| formula | space group | case | functional | result |
|---|---|---|---|---|
| Sc₂Sb₃Te | P4mm | (111) facet | r²SCAN | E_surf 0.40 J m⁻² |
| cupromolybdite (Cu₃Mo₂O₉) | - | - | r²SCAN+U | heat of formation -1.44 eV/atom |
| TlCuO | P21/m | - | r²SCAN+U+rVV10 | lattice thermal conductivity along the a axis at 300 K from the Boltzmann transport equation with r2SCAN+U 0.91 W/m-K; κ_lat,b (300 K, BTE, r²SCAN+U) 0.80 W/m-K; r²SCAN+U Boltzmann transport lattice thermal conductivity κ_lat along [001] at 300 K 0.65 W/m-K; relative weight of four-phonon processes in the scattering of heat-conducting phonons at 300 K (r2SCAN+U Boltzmann transport) 16.6 %; phonon mean free path at 50% cumulative lattice thermal conductivity at 300 K (BTE, r2SCAN+U) 10.2 nm; average κL at 300 K without isotope scattering (r2SCAN+U, phonon BTE) 0.75 W/m-K |
| Ta₂BC | Cmcm | - | r²SCAN | net magnetization 0.00 μB/atom |